First-principles data

pristine (001) facet of monoclinic-phase ZrO2, ordered monolayer of the sulfonic acid C8H18O3S (R-SO3H → RSO3* + H*, R = octyl, H* on a surface anion) by rev-vdW-DF2 (remark: this kind of calculation missed its lab check; at one density or more, includes a rearrangement of the surface) => molecular surface concentration (2.48 or 3.73, whichever has the lower energy per molecule) 2.48 molecules/nm²